According to HSE06+D3, BTe [No. 164] has a computed smallest direct gap of 3.422 eV.
At the hybrid DFT (HSE06) level, BiCa4ISe2 [No. 139] (with the lattice vectors of Ca4BiTe2I) shows a computed smallest direct gap of 2.119 eV.